DFT results

According to MS1, B2 PdAl has a volume of 14.1 Å^3/atom.
At the MACE-MPA-0 (machine-learned potential) level, tetragonal Na3Au2Br (P4/mmm) shows a volume of 23.4 Å^3/atom.
At the SOGGA level, tetragonal LaRh2In2B (P4/mmm) shows a volume of 18.3 Å^3/atom.
At the r²SCAN level, hexagonal Sr2Ag2PAs (P-6m2) (P = 1 GPa) shows a volume of 23.7 Å^3/atom.